Calculated properties

With r²SCAN+rVV10, we obtain for t-phase HfO₂ (P42/nmc) with 6.25% Al (cation-site basis) and 1.56% compensating O vacancies (O-site basis) (zero stress, one Hf₃₀Al₂O₆₃ special quasirandom structure (SQS)) (remark: this method missed its lab check; the tetragonal cell is distorted, and is tetragonal only on average) a ΔE vs. Pca2_1 of 19.6 meV per formula unit.

Calculations on the reaction Mo((CH3)3CN)2(CH3NCH2)(N(CH3)2)* → Mo((CH3)3CN)2(N(CH3)2)* + CH3NCH2* on Mo(321) with harmonic transition-state theory on r²SCAN+rVV10//rev-vdW-DF2 (remark: the same calculation in rev-vdW-DF2 missed its lab check on barriers) yield a log10 of the forward rate coefficient in s⁻¹ at 200 °C of 7.1, a log10 of the forward rate coefficient in s⁻¹ at 300 °C of 8.1, a log10 of the forward rate coefficient in s⁻¹ at 400 °C of 8.8 and a log10 of the reverse reaction rate per site in s⁻¹ at unit coverages and 300 °C of -6.2.

With rev-vdW-DF2, we obtain for the band of the Si-H stretch of SiH bonded to two Cl and O (one mode per cell) at the reacting site after the step O-H* + SiHCl3 → O-SiHCl2* + HCl on a-SiO₂ with 4.1 surface OH sites per nm² (A_cell = 1.5 nm²) (remark: not checked against measurements; one small patch, and a learned potential made the glass; the product may have lower forms) a surface-normal component of the infrared intensity per cell of 8.2 km/mol.

With r²SCAN+rVV10, we obtain for the etch step (*Si)SiF3 + HF(g) → *SiH + SiF4(g) (HF breaking the last Si-Si back bond; once the site has reacted with 2 F2) on Si(110):F (1 F per top Si) (1.25 nm² slab model) (remark: its k-points omit Γ, so the gap may be too wide) a calculated band gap of the thin slab before the reaction step, including surface states of 2.02 eV and a calculated thin-slab bandgap (transition state, surface states included) of 1.99 eV.

Calculations on the gas-phase reaction SbMe2(OMe) → SbMe2 + OMe with CCSD(T)//PBE0-D3(BJ) (remark: not checked against measurements) yield a BDE_298 of 293.4 kJ/mol.

Calculations on (cyclopentadienyl)tris(dimethylamido)hafnium adsorbed on a full inhibitor layer of trichloro(propyl)silane (bound by Si(nPr)Cl3 → SiC3H7Cl2* + Cl*; 2.0 per nm²), less one molecule per cell, on clean (111) facet of Cu (slab cell with a surface area of 1.48 nm²) with transition-state theory on rev-vdW-DF2//r²SCAN+rVV10 (remark: not checked against measurements; the inhibitors move aside, over an unknown barrier; with estimated vibrations) yield a k_B T² d ln k_des/dT for molecular desorption at 250 °C of 1.19 eV, a log10 of the molecular desorption rate constant in s⁻¹ at 150 °C of 4.9, a log10 of the molecular desorption rate constant in s⁻¹ at 250 °C of 7.6 and a log10 of the molecular desorption rate constant in s⁻¹ at 350 °C of 9.5.

With ωB97X-D3(BJ), we obtain for the transition state of the gas-phase ligand exchange RhCp(CO)2 + Al(CH3)3 → Rh(CH3)(CO)2 + Al(CH3)2Cp (singlet path) a r_Al–C (forming bond) of 2.50 Å and a Mayer bond order of the incipient Al···C bond of 0.27.

Calculations on C on Ge's site in diamond-cubic Ge in Fd-3m (with the pure elements as reservoirs) with rev-vdW-DF2 with HSE06 band edges (remark: an unsure finite-size correction; not checked against measurements) yield a formation energy with the Fermi level at midgap of 2.01 eV and a lowest-formation-energy charge state at midgap of 0.00 e.

With DFT-r2SCAN, we obtain for a free-standing (100) slab, 0.55 nm thick, of iridium monosilicide in No. 62 (6 atomic planes, Si termination top and bottom, bulk-truncated d_12(Si–Ir) = 1.00 Å, 300 K, I ∥ [001]) (remark: not checked against measurements) a ballistic conductance divided by width (G_b/W) of 3.18 G₀/nm, an area-normalized ballistic conductance of 0.444 ×10¹⁵ S/m², a ballistic G/A as a fraction of the bulk value of 1.40 and a σ/σ_bulk in the constant relaxation time approximation with τ = τ_bulk of 1.58.

Calculations on Li_Nb in niobium in No. 229 with r²SCAN + defect scattering theory yield a dilute-limit defect resistivity per at.% of 3.79 μΩ cm per at.%.

Calculations on Na on Hf's site in HfZrO4 in Cmmm with DD-RSH-CAM yield a nearest-neighbour Na–O distance, charge state -3 of 2.24 Å and a Na dopant offset from the lattice site at q = -3 of 0.00 Å.

Calculations on the gas-phase dissociation AlH2(iBu) → AlH2 + iBu with ωB97M-V//ωB97X-D3(BJ) (remark: not checked against measurements) yield a bond strength (BDE, 0 K) of 3.40 eV.